CaO₄Cl₂, free-standing 2D crystal
functional: DFT-LDA
ionization energy: 5.0 eV

Mg6ZnHgSe6Te2 in Cm
functional: GGA-PBEsol
effective mass of electrons: 0.15 m0

MnCoFe2Pt4Pd2Ni2 in Pm
functional: GGA-PBEsol
average volume per atom: 13 A^3/atom

ordered ScTa₀.₅Nb₀.₅O₄ in Immm
functional: AM05
directionally averaged hole effective mass (harmonic mean): 1.986 m0

Rb2CuAuIBr5 in Fmm2
functional: r²SCAN
calculated bandgap: 0.5 eV

ordered Mg₀.₂Cd₀.₈S₀.₆Se₀.₄ in R3m, (112̄0) slab, film thickness 8.3 Å
functional: HSE
calculated bandgap: 2.6 eV

WCr₂PtN in P4/mmm, neutral C in an interstitial position, 40-atom supercell
functional: GGA-PBEsol
remark: doubtful: the cells may be in different spin or electronic states, so their differences needn't come from the stated change
DOS within ~0.4 eV of EF: 0.904 states/eV per atom
largest atomic spin magnetic moment: 1.072 Bohr magnetons

Ca₃PtAl₃Sn₂ in P6̄2m, (101̄0) slab, film thickness 18.8 Å
functional: HSE
remark: doubtful: it includes the strain energy of another functional's geometry
surface energy γ: 0.9 J m⁻²

Pb₂ClF₅ in I4mm
functional: GGA-PBEsol
remark: doubtful: the cell and its end members may not have kept one structure
mixing enthalpy with respect to Fm3̄m PbF₃ and Fm3̄m PbCl₃: -0.770 meV atom⁻¹

CoNi₂Si₃ in P4/mmm
functional: r²SCAN
reflectance at 589 nm: 53.57 %
n(589 nm): 2.533
absorption index k at 589 nm: 3.056
n(193 nm): 3.801
absorption index k at 193 nm: 2.521

Y₂Pd₆Sb₃ in P6̄2m
functional: MACE-MPA-0 (machine-learned potential)
wavenumber of the lowest-lying optical phonon at the Brillouin zone centre (negative if imaginary): 50.58 cm-1

LaRu₂GeP in I4mm, (100) slab, film thickness 6.2 Å
functional: PET-OMat-S (machine-learned potential)
surface energy γ: 1.6 J m⁻²

Na₁₀CuAgAs₄ in P2/m
functional: WC
remark: doubtful: it includes the strain energy of another functional's geometry
formation energy per atom: -0.4 eV/atom

CaThI₆ in C2/m, free-standing 2D crystal, number of layers: 3
functional: HISS+SOC
CBM depth below vacuum: 3.5 eV

Ba₂PbCaSe₃S in P1
functional: HSE
average volume per atom: 31 A^3/atom

BeZn₃S₄ in I4̄2m
functional: HSE
calculated bandgap: 3.9 eV